DFT results

According to PBEsol0, Na3LiGe8N12 (Cm) has a calculated band gap of 4.72 eV. At the PBE+D3(BJ) level, a sheet of Bi2Sb2SeTe5 (C2/m) (1 monolayer) shows an electron affinity of 4.38 eV. According to DFT (PBEsol), the (100) surface of MgTaNbO6 (P-421m) (d_slab = 9.5 Å) has an electron affinity of 5.11 eV. According to DFT-LDA, a neutral Hf vacancy in HfSiO4 (F-43m) (24-atom cell, from the pure elements) (remark: doubtful: it includes the strain energy of another functional's geometry) has a formation energy of 19.56 eV.